DFT results

r2SCAN meta-GGA gives SrCaMgAg [No. 216] an Im ε_inter at ħω = 0.5 eV of 43, an Im ε_inter at ħω = 0.75 eV of 9.2, an Im ε_inter at ħω = 1 eV of 3.8, an Im ε_inter at ħω = 1.25 eV of 2.6, an Im ε_inter at ħω = 1.5 eV of 3.5 and an Im ε_inter at ħω = 2 eV of 7.2.

r2SCAN meta-GGA predicts that Y5ZnGa2 [No. 140] has an Im ε_inter at ħω = 0.5 eV of 66, an Im ε_inter at ħω = 0.75 eV of 52, an Im ε_inter at ħω = 1 eV of 39, an Im ε_inter at ħω = 1.25 eV of 31, an Im ε_inter at ħω = 1.5 eV of 25 and an Im ε_inter at ħω = 2 eV of 9.5.

r2SCAN meta-GGA gives CeNi4PdH7 [No. 216] an Im ε_inter at ħω = 3 eV of 8.3 and an Im ε_inter at ħω = 5 eV of 4.3.

r2SCAN meta-GGA gives HfTiFe [Imma] an Im ε_inter at ħω = 0.5 eV of 55, an Im ε_inter at ħω = 0.75 eV of 56, an Im ε_inter at ħω = 1 eV of 47, an Im ε_inter at ħω = 1.25 eV of 35, an Im ε_inter at ħω = 1.5 eV of 30 and an Im ε_inter at ħω = 2 eV of 28.

r²SCAN+rVV10 gives La3Rh3Bi4 [No. 220] an Im ε_inter at ħω = 0.5 eV of 88, an Im ε_inter at ħω = 0.75 eV of 55, an Im ε_inter at ħω = 1 eV of 21, an Im ε_inter at ħω = 1.25 eV of 23, an Im ε_inter at ħω = 1.5 eV of 19 and an Im ε_inter at ħω = 2 eV of 10.

r2SCAN meta-GGA gives LaMgAuSn [No. 216] an Im ε_inter at ħω = 3 eV of 11 and an Im ε_inter at ħω = 5 eV of 5.6.

r2SCAN meta-GGA predicts that Y2IrSi [Amm2] has an Im ε_inter at ħω = 3 eV of 9.4 and an Im ε_inter at ħω = 5 eV of 7.5.

r2SCAN meta-GGA gives VCoNiGa [I-4m2] an Im ε_inter at ħω = 3 eV of 29 and an Im ε_inter at ħω = 5 eV of 8.0.

r2SCAN meta-GGA predicts that EuNpN3 [No. 74] has an Im ε_inter at ħω = 3 eV of 8.2 and an Im ε_inter at ħω = 5 eV of 10.

r2SCAN meta-GGA predicts that YCuGa [No. 12] has an Im ε_inter at ħω = 3 eV of 8.7 and an Im ε_inter at ħω = 5 eV of 9.0.

r2SCAN meta-GGA gives VWMo [Amm2] an Im ε_inter at ħω = 0.5 eV of 79, an Im ε_inter at ħω = 0.75 eV of 49, an Im ε_inter at ħω = 1 eV of 39, an Im ε_inter at ħω = 1.25 eV of 38, an Im ε_inter at ħω = 1.5 eV of 32 and an Im ε_inter at ħω = 2 eV of 26.

r2SCAN meta-GGA gives Y2IrCu2 [No. 15] an Im ε_inter at ħω = 0.5 eV of 64, an Im ε_inter at ħω = 0.75 eV of 49, an Im ε_inter at ħω = 1 eV of 36, an Im ε_inter at ħω = 1.25 eV of 26, an Im ε_inter at ħω = 1.5 eV of 22 and an Im ε_inter at ħω = 2 eV of 18.

r2SCAN meta-GGA predicts that TiNi2B4 [No. 71] has an Im ε_inter at ħω = 0.5 eV of 41, an Im ε_inter at ħω = 0.75 eV of 33, an Im ε_inter at ħω = 1 eV of 27, an Im ε_inter at ħω = 1.25 eV of 25, an Im ε_inter at ħω = 1.5 eV of 28 and an Im ε_inter at ħω = 2 eV of 23.

r2SCAN meta-GGA gives Sc3Mg3PtAu2 [No. 189] an Im ε_inter at ħω = 0.5 eV of 78, an Im ε_inter at ħω = 0.75 eV of 61, an Im ε_inter at ħω = 1 eV of 26, an Im ε_inter at ħω = 1.25 eV of 24, an Im ε_inter at ħω = 1.5 eV of 24 and an Im ε_inter at ħω = 2 eV of 12.

r2SCAN meta-GGA gives PdPtZn [No. 107] an Im ε_inter at ħω = 3 eV of 9.2 and an Im ε_inter at ħω = 5 eV of 5.7.

r2SCAN meta-GGA gives YZrGa [I4/mmm] an Im ε_inter at ħω = 0.5 eV of 38, an Im ε_inter at ħω = 0.75 eV of 53, an Im ε_inter at ħω = 1 eV of 40, an Im ε_inter at ħω = 1.25 eV of 32, an Im ε_inter at ħω = 1.5 eV of 23 and an Im ε_inter at ħω = 2 eV of 11.

r2SCAN meta-GGA predicts that SrRh2Ga2 [No. 129] has an Im ε_inter at ħω = 0.5 eV of 79, an Im ε_inter at ħω = 0.75 eV of 52, an Im ε_inter at ħω = 1 eV of 33, an Im ε_inter at ħω = 1.25 eV of 33, an Im ε_inter at ħω = 1.5 eV of 27 and an Im ε_inter at ħω = 2 eV of 17.

r2SCAN meta-GGA gives ZrGaSb [Fdd2] an Im ε_inter at ħω = 3 eV of 19 and an Im ε_inter at ħω = 5 eV of 13.

r2SCAN meta-GGA gives TiRu6Si5 [Cmmm] an Im ε_inter at ħω = 3 eV of 24 and an Im ε_inter at ħω = 5 eV of 10.

r2SCAN meta-GGA predicts that Sc6Ag5Sn [Immm] has an Im ε_inter at ħω = 3 eV of 9.2 and an Im ε_inter at ħω = 5 eV of 7.8.

r²SCAN+U+rVV10 predicts that AgV2Br6 [No. 162] has an Im ε_inter at ħω = 3 eV of 0.99 and an Im ε_inter at ħω = 5 eV of 4.6.

r2SCAN meta-GGA predicts that La3IrIn3Si2 [P-62m] has an Im ε_inter at ħω = 0.5 eV of 12, an Im ε_inter at ħω = 0.75 eV of 9.2, an Im ε_inter at ħω = 1 eV of 16, an Im ε_inter at ħω = 1.25 eV of 21, an Im ε_inter at ħω = 1.5 eV of 30 and an Im ε_inter at ħω = 2 eV of 23.

r2SCAN meta-GGA predicts that TiAu2Zn6 [C2/m] has an Im ε_inter at ħω = 3 eV of 19 and an Im ε_inter at ħω = 5 eV of 4.0.

r2SCAN meta-GGA gives LuRhSn [No. 189] an Im ε_inter at ħω = 0.5 eV of 48, an Im ε_inter at ħω = 0.75 eV of 26, an Im ε_inter at ħω = 1 eV of 15, an Im ε_inter at ħω = 1.25 eV of 16, an Im ε_inter at ħω = 1.5 eV of 17 and an Im ε_inter at ħω = 2 eV of 12.

r2SCAN meta-GGA gives SrCu4P2 [No. 136] an Im ε_inter at ħω = 0.5 eV of 9.8, an Im ε_inter at ħω = 0.75 eV of 10, an Im ε_inter at ħω = 1 eV of 21, an Im ε_inter at ħω = 1.25 eV of 17, an Im ε_inter at ħω = 1.5 eV of 13 and an Im ε_inter at ħω = 2 eV of 18.

r2SCAN meta-GGA predicts that CaLaGe3 [No. 63] has an Im ε_inter at ħω = 3 eV of 15 and an Im ε_inter at ħω = 5 eV of 8.3.

r2SCAN meta-GGA predicts that La8NiSn2 [No. 12] has an Im ε_inter at ħω = 3 eV of 14 and an Im ε_inter at ħω = 5 eV of 5.5.

r2SCAN meta-GGA predicts that CaSn4 [No. 63] has an Im ε_inter at ħω = 0.5 eV of 152, an Im ε_inter at ħω = 0.75 eV of 82, an Im ε_inter at ħω = 1 eV of 57, an Im ε_inter at ħω = 1.25 eV of 44, an Im ε_inter at ħω = 1.5 eV of 34 and an Im ε_inter at ħω = 2 eV of 20.

r2SCAN meta-GGA gives Cu6Ag [Immm] an Im ε_inter at ħω = 0.5 eV of 28, an Im ε_inter at ħω = 0.75 eV of 6.3, an Im ε_inter at ħω = 1 eV of 2.6, an Im ε_inter at ħω = 1.25 eV of 1.4, an Im ε_inter at ħω = 1.5 eV of 0.93 and an Im ε_inter at ħω = 2 eV of 7.0.

r2SCAN meta-GGA predicts that VFeCoNi [No. 47] has an Im ε_inter at ħω = 0.5 eV of 42, an Im ε_inter at ħω = 0.75 eV of 35, an Im ε_inter at ħω = 1 eV of 28, an Im ε_inter at ħω = 1.25 eV of 34, an Im ε_inter at ħω = 1.5 eV of 41 and an Im ε_inter at ħω = 2 eV of 48.

r2SCAN meta-GGA gives TiTaGeC [No. 186] an Im ε_inter at ħω = 3 eV of 14 and an Im ε_inter at ħω = 5 eV of 12.

r2SCAN meta-GGA predicts that Ba6Pt2S [No. 148] has an Im ε_inter at ħω = 0.5 eV of 26, an Im ε_inter at ħω = 0.75 eV of 18, an Im ε_inter at ħω = 1 eV of 14, an Im ε_inter at ħω = 1.25 eV of 11, an Im ε_inter at ħω = 1.5 eV of 8.5 and an Im ε_inter at ħω = 2 eV of 4.6.